Computed values

At the BEEF-vdW level, orthorhombic Ba2 La1 O3(0 1 0) surface [Immm, no. 71] (film 10.6 angstroms in thickness) shows a work function of 2.61 eV. At the vdW-DF-cx+SOC level, cubic H6 K1 Mn1 Na1 [F-43m, no. 216] shows a net magnetic moment of 0.33 μB per atom.